Simulation summary

We ran r2SCAN ΔSCF on r2SCAN+rVV10 geometries on a surface Zr atom (bonded to 6 O, and to O of the adsorbate; 1.4 Å below the adsorbate-free surface's top heavy atom; one of 2 alike) beside intact adsorbed O3 on pristine monoclinic ZrO2(-111) (adsorbate coverage of 0.75 per nm²) (remark: its lab check passed, but had no case like this; its calibration, in a metal, may not carry over; less sure for a transition metal in a compound) and found that its core-level Zr 3d5/2 binding energy (from the vacuum level of the adsorbate-free surface, calibrated to one measured line) is 186.70 eV.
When an O atom (of a hydroxyl; neighbours Zn at 2.04 Å (which has 4 O), In at 2.25 Å (6 O), In at 2.37 Å (6 O); H at 0.969 Å; 0.97 Å from the defect) at interstitial H (charge +1; as a hydroxyl; nearest metals Zn at 2.3 Å, Zn at 2.3 Å, In at 2.5 Å, In at 2.6 Å and In at 2.7 Å) in amorphous ternary oxide containing indium and zinc in a mole ratio of 5 to 1 (1 eV broadening, energies calibrated against the measured ZnO peak) is calculated with r2SCAN with half a core hole (remark: such values missed their lab check; a learned potential made the glass), the onset of the O K-edge absorption (where the cross-section reaches 0.25 Mb) is 533.87 eV, the centroid of the O K-edge absorption (over 528 to 548 eV) is 539.68 eV, the peak energy of the O K-edge absorption (1st of 3 peaks) is 536.0 eV, the peak energy of the O K-edge absorption (2nd of 3 peaks) is 539.4 eV and the peak energy of the O K-edge absorption (3rd of 3 peaks) is 546.9 eV.
When breakdown of Ir(CH2CHCH2)(CO)3* into Ir(CO)3* and CH2CHCH2* on an Ir(211) surface carrying a preadsorbed H layer of 5.5 atoms per nm² (1.82 nm² surface supercell) is calculated with rev-vdW-DF2 (remark: this method missed its lab check on clean surfaces' barriers; an adsorbed state may be short-lived; it may split as it lands; the barrier may be far too high, as the path may not begin at the reactant's lowest pose), the activation barrier from the adsorbed reactant is 0.38 eV.
We ran harmonic transition-state theory on RPBE//rev-vdW-DF2 on dissociation of adsorbed SiH2Cl2 into SiH2Cl* and Cl* on Si-terminated NiSi2(111) bearing 5.2 CH2CHCH2 per nm² (1.15 nm² surface supercell) (remark: the layer has a lower arrangement that the search missed; the surface itself rearranges; the layer rearranges into a higher form than its reference, and a lower one may exist; the search may have missed a lower arrangement of the layer; the barrier may be too low, as DFT didn't follow the whole path) and found that its log10 of the reaction probability per collision from the gas (300 °C, if the layer doesn't block it) is -22.8.
When one impact of a neutral 50 eV Ar atom on bare α-quartz SiO2(0001), closed by siloxane bridges (incident along the normal, aimed at a point 0.1 Å from the highest Si atom, on a line that passes 1.57 Å from O at the top and 1.51 Å from O 0.1 Å below the top, slab at 0 K, depths below the host's highest atom, negative above it) is calculated with r2SCAN molecular dynamics (remark: one trajectory, not a mean), the depth of the projectile (at 44.2 fs) is -0.93 Å, the depth of the projectile (at 63.8 fs) is -1.57 Å and the depth of the projectile (at 81.6 fs) is -2.16 Å.
When the elementary step AlClF* → AlCl* + F* on D0₂₃-type ZrAl3(110) with Al termination is calculated with optB88-vdW//rev-vdW-DF2 (remark: the same calculation in rev-vdW-DF2 missed its lab check), the activation barrier from the adsorbed reactant is 0.54 eV.
When gaseous MoHCpCl2 is calculated with ωB97X-D3(BJ), the dipole moment is 6.19 D.
We ran HSE06 on r2SCAN geometries on an O atom (bonded to 3 In and 1 Zn; 3.60 Å from the defect) at an O vacancy holding one H (charge +1; as H on metal; the missing O was bonded to 3 In and 1 Zn; nearest metals In at 2.0 Å, In at 2.3 Å, Zn at 2.6 Å, In at 2.7 Å and In at 3.6 Å) in amorphous ternary oxide containing indium and zinc in a mole ratio of 1 to 3 (remark: such values missed their lab check; a learned potential made the glass) and found that its quadrupole coupling C_Q of ¹⁷O is -1.93 MHz.
When the gas-phase reaction SiCl3(CH2CH2CH3) + SiH3NHSiH3 → SiCl2(N(SiH3)2)(CH2CH2CH3) + HCl (second reactant: a molecular model of an imide bridge; surface modeled: silicon nitride) is calculated with ωB97X-D3(BJ), the reaction entropy at 298 K and 1 bar is -45.9 J/(mol K).
We ran HSE06-D3(BJ)//r2SCAN+rVV10 on the reaction Co* + 2 HCl(g) + pyridine(g) → Co vacancy holding 2 H + CoCl2(py)(g) (py = pyridine) at a top Co atom (originally bonded to 5 O) on clean CoO(100) surface (surface unit cell of 1.42 nm²) (remark: not checked against measurements; a structure isn't fully relaxed) and found that its overall reaction energy per atom removed is -1.10 eV.
We ran rev-vdW-DF2 on Co(CO)2(NO)* → Co(CO)2* + NO* on Co(0001) (remark: this method missed its lab check; a ligand is bound by another atom than usual) and found that its activation barrier from the adsorbed reactant is 0.06 eV.
We ran HSE on Pd replacing Ge in tetragonal GeO2 (charge -1, spin 1/2, about C2h symmetry, nucleus: O with 2 Ge at 1.84 to 1.87 Å and 1 Pd at 1.97 Å, 1.97 Å from the atom with the most spin, mean of 2 alike) and found that its principal ¹⁷O hyperfine value (smallest in size) is -13.6 MHz, its principal ¹⁷O hyperfine value (middle in size) is -13.7 MHz, its principal ¹⁷O hyperfine value (largest in size) is -21.1 MHz and its core-polarization part of the isotropic ¹⁷O hyperfine coupling is 1.09 MHz.
When the complex formed by F replacing O and N replacing O in bixbyite Y2O3 (charge -1, spin 1/2, about C1 symmetry, nucleus: Y with 6 O at 2.28 to 2.34 Å, 3.84 Å from the atom with the most spin) is calculated with PBEsol on HSE06 geometries (remark: hardly checked against measurements for such a metal; this charge is never the stable one; the orbital term is left out, and may be large; the isotropic part lacks core polarization), the isotropic ⁸⁹Y hyperfine coupling a is -33.3 MHz and the axial ⁸⁹Y hyperfine coupling b (A∥ = a + 2b) is -1.28 MHz.
We ran r2SCAN ΔSCF on r2SCAN+rVV10 geometries on a surface Cu atom (bonded to 2 O; 1.1 Å below the adsorbate-free surface's top heavy atom; one of 2 alike) beside reacted AlMe3 (split into CH3Al (on O), CH3 (on O) and CH3CuO (with CuO from the slab, with no bond to the surface)) on clean Cu2O(111) surface (adsorbate coverage of 0.81 per nm²) (remark: its lab check passed, but had no case like this; another termination may be more stable; the surface is metastable, as it has a lower form; includes a rearrangement of the slab; other products may be lower; less sure for a transition metal in a compound) and found that its core-level Cu 2p3/2 binding-energy shift (relative to the substrate's own line) is 0.13 eV, its initial-state part of the Cu 2p3/2 shift (relative to the substrate's own line) is -0.04 eV and its final-state (screening) part of the Cu 2p3/2 shift (relative to the substrate's own line) is 0.17 eV.
When intact adsorbed Hf(MeCp)2Me(OMe) on α-Al2O3 (0001) (hydroxylated, bridging OH: 15.3 nm⁻²) (adsorbate coverage of 0.73 per nm²) is calculated with r2SCAN on r2SCAN+rVV10 geometries, the shift of the vacuum level by the adsorbate (relative to the adsorbate-free surface) is 0.13 eV.
When the etch step (*Ge)(*Si)(*SiH)Ge(OH) + H2O(g) → (*Ge)(*SiH)Ge(OH)2 + *SiH (H2O breaking the Ge-Si back bond) on (2×1) Si0.5Ge0.5(100) with one hydrogen atom chemisorbed on each atom of the surface dimers (at the Ge initially bonded to O (1.81 Å), Si (2.40 Å), Si (2.48 Å) and Ge (2.45 Å), breaking its 2.40 Å bond, 1.22 nm² cell) is calculated with transition-state theory on rev-vdW-DF2//r2SCAN+rVV10 (remark: r2SCAN+rVV10 missed its lab check on barriers; one random arrangement of the alloy), the log10 of the rate of crossing the barrier in s⁻¹ (from the gas at 1 Torr, per free site, 25 °C) is -18.7, the log10 of the rate of crossing the barrier in s⁻¹ (from the gas at 1 Torr, per free site, 250 °C) is -9.9, the log10 of the rate of crossing the barrier in s⁻¹ (from the gas at 1 Torr, per free site, 600 °C) is -5.1, the log10 of the rate constant of crossing the barrier in s⁻¹ (from the adsorbed state, 25 °C) is -15.9, the log10 of the rate constant of crossing the barrier in s⁻¹ (from the adsorbed state, 250 °C) is -4.3 and the log10 of the rate constant of crossing the barrier in s⁻¹ (from the adsorbed state, 600 °C) is 1.8.
When the reaction Mo(C6H6)(CO)3* → Mo(cyclo[CCHCHCHCHCH])(CO)3* + H* on Mo(110) precovered with 9.1 NH per nm² (1.75 nm² cell) is calculated with RPBE//rev-vdW-DF2 (remark: the barrier may be too high, as the path starts above the reactants' lowest state; counts from the reactant's rearranged layer; the top may be too high, as its layer is in a higher form than the reactant's; it binds differently on the clean surface), the energy of the transition state less that on the clean surface, both relative to the gas is 2.51 eV.
When the second saddle point on the path by which water cleaves the Al–P bond of the AlP model compound AlCl2(H2O)-PH2 in aqueous solution (3 further explicit waters, in pure water, hydrolysis; at this point: Al-P breaks) is calculated with ωB97M-V/SMD//B3LYP-D4, the Al-P Wiberg bond order (bond to the leaving group) is 0.23, the intrinsic atomic orbital charge on the central Al is 1.17 e and the intrinsic atomic orbital charge on the leaving P is 0.14 e.
When a vacancy of P next to interstitial H in zinc-blende GaP [F-43m] (charge +1, spin 1/2, about Cs symmetry, nucleus: P with 4 Ga at 2.35 to 2.38 Å, 2.37 Å from the atom with the most spin, mean of 2 alike) is calculated with DD-PBE0 on HSE06 geometries (remark: this charge is never the stable one), the net spin on the atom (in its Voronoi cell) is 0.029 electrons.
When Lu7Pd2Te2 [Imm2] (r2SCAN structure, axes a < c < b) is calculated with LAK + Boltzmann transport with a constant mean free path (remark: the same calculation in r2SCAN missed its lab check; so anisotropic that a polycrystal's value can lie far from the mean), the ordinary weak-field Hall coefficient at 295 K (negative if electron-like) (field along a) is 11.6 ×10⁻¹⁰ m³/C, the ordinary weak-field Hall coefficient at 295 K (negative if electron-like) (field along b) is -6.82 ×10⁻¹⁰ m³/C, the ordinary weak-field Hall coefficient at 295 K (negative if electron-like) (field along c) is -4.96 ×10⁻¹⁰ m³/C and the ordinary weak-field Hall coefficient at 295 K (negative if electron-like) (averaged over directions) is -0.060 ×10⁻¹⁰ m³/C.
We ran r²SCAN on an O atom (bonded to 3 Ga; 2.55 Å from the defect) (the higher in shift of 2 such) at an O vacancy holding one H (charge +1; as H on metal; the missing O was bonded to 3 Ga; nearest metals Ga at 1.9 Å, Ga at 2.1 Å, Ga at 2.1 Å, Ga at 3.0 Å and Ga at 3.2 Å) in glassy Ga2O3 (remark: not checked against measurements; a learned potential made the glass; without the cell's charged background, about 0.2 eV higher per unit of positive charge; with the core hole its sign may differ) and found that its initial-state O 1s binding-energy shift (relative to its element's mean in the defect-free film) is -0.13 eV and its initial-state O 1s binding-energy shift (relative to the same atom without the defect) is 0.34 eV.
We ran r²SCAN on Se replacing O in normal spinel MgAl2O4 (remark: the spin is unsure) and found that its unpaired electrons (charge +4) is 0.0, its unpaired electrons (charge +1) is 1, its unpaired electrons (charge 0) is 0.0 and its local moment on the Se atom (charge +1, in its PAW sphere) is 0.43 μB.
We ran optB86b-vdW on r2SCAN geometries on Cr replacing Mo in MoN [Pnma, orthorhombic] and found that its magnetic moment of Cr is 0.99 μB.
We ran harmonic transition-state theory on r2SCAN+rVV10//rev-vdW-DF2 on the reaction cyclo[CH(SiI)CHCHCHCH]* → cyclo[CH(Si)CHCHCHCH]* + I* on Si-terminated Mo5Si3(110) (remark: the same calculation in rev-vdW-DF2 missed its lab check on barriers; a bond is so stretched that an adsorbate may be little more than its pieces; the barrier may be far too high, as the path may not begin at the reactant's lowest pose) and found that its log10 of the forward rate constant in s⁻¹ (200 °C) is 4.5, its log10 of the forward rate constant in s⁻¹ (300 °C) is 6.0 and its log10 of the forward rate constant in s⁻¹ (400 °C) is 7.0.
We ran transition-state theory with Eckart tunneling on ωB97M-V//ωB97X-D3(BJ) on the gas-phase protolysis Sn(CH3)3(OH) + H2O → Sn(CH3)2(OH)2 + CH4 (remark: this method missed its lab check on rates) and found that its log10 of the reaction probability per collision (100 °C, high-pressure limit) is -22.4, its log10 of the reaction probability per collision (200 °C, high-pressure limit) is -18.8, its log10 of the reaction probability per collision (300 °C, high-pressure limit) is -16.4 and its log10 of the reaction probability per collision (400 °C, high-pressure limit) is -14.6.
When SiH2CH3 on Si-terminated tetragonal WSi2(112) with 4.0 N(CH3)2 nm⁻² preadsorbed (1.24 nm² surface supercell) is calculated with RPBE//rev-vdW-DF2 (remark: the same calculation in rev-vdW-DF2 missed its lab check on clean surfaces; an adsorbed state may be short-lived), the change in adsorption energy from the clean surface (positive if weaker) is 1.12 eV.
When the reaction SiH3N(CH3)2* → SiH2N(CH3)2* + H* on Ni/Si-terminated NiSi(010) (axes b < a < c) is calculated with RPBE//rev-vdW-DF2 (remark: not checked against measurements), the reaction energy (each species adsorbed separately) is -0.72 eV.
We ran RPBE//r2SCAN+rVV10 on the reaction H2O(g) + Cl* → OH* + HCl(g) (exchange with a surface group; the molecule's H atom bonds to the surface group's Cl atom, and the rest of the molecule stays on the surface) at a surface Ga atom on otherwise bare GaN(10-10) (neighbouring N capped by H, 1.32 nm² simulation cell) (remark: not checked against measurements; no saddle was found) and found that its activation barrier (from the adsorbed state) is 2.05 eV.
We ran RPBE on rescaled PBEsol geometries on the Cu impurity on the (111) surface of Rh [Fm-3m, cubic] (close-packed B step (triangular riser) of the non-reconstructed (332) vicinal face, 12.3 Å terrace width, Cu line density 1 per 8.0 Å of step, reference state: Cu dopant in a topmost-layer Rh site midway across the terrace) (remark: not checked against measurements) and found that its site energy (in place of a step-edge Rh atom) is -0.20 eV, its site energy (in place of a top-layer Rh atom at the step's foot) is 0.29 eV, its site energy (attached to the step as an adatom, with the extra Rh atom at the bulk's energy) is -0.03 eV and its site energy (as an adatom on the terrace, with the extra Rh atom at the bulk's energy) is 0.51 eV.
We ran HSE on the complex formed by Al replacing Si and B replacing Si in 4H-SiC (4H polytype, charge -1, spin 1/2, on the hexagonal site of Si and the quasi-cubic site of Si, about Cs symmetry, nucleus: C with 4 Si at 1.88 to 1.89 Å, 2.95 Å from the atom with the most spin) and found that its isotropic ¹³C hyperfine coupling a is 13.5 MHz, its axial ¹³C hyperfine coupling b (A∥ = a + 2b) is 4.01 MHz, its net spin on the atom (in its Voronoi cell) is 0.036 electrons, its net s spin on the atom (in its PAW sphere) is 0.003 electrons and its net p spin on the atom (in its PAW sphere) is 0.021 electrons.
When Ru interstitial in a-GeO2 (net charge -1, Fermi energy at midgap, cell average over ground-state sites) is calculated with r²SCAN (remark: not checked against measurements; a learned potential made the glass), the solution energy (against bulk Ru) is 3.69 eV and the solution energy (against a free Ru atom) is -2.59 eV.
When Al substituting for Si near the SiO2/Al0.25Ga0.75N interfaces on both polar faces (1.7 Å into the a-SiO2 layer from interface 1 with the (0001) metal face of Al0.25Ga0.75N, bonded to 4 O) is calculated with HSE (remark: one site in one model; shallow levels aren't counted), the stable charge with the Fermi level at the VBM of Al0.25Ga0.75N is 1 e and the stable charge with the Fermi level at the CBM of Al0.25Ga0.75N is -1 e.